compound & space group & theory & net magnetic moment [μB per atom] \\
\hline
RbOsCl$_{6}$ & R$\bar{3}$ & HSE06 & 0.0 \\
CoVO$_{3}$ & C2/m & r2SCAN & 0.0 \\
ScCoNi$_{4}$ & F$\bar{4}$3m & r2SCAN & 0.5 \\
BaSb$_{2}$ & P2$_{1}$/m & r²SCAN+rVV10 & 0.0 \\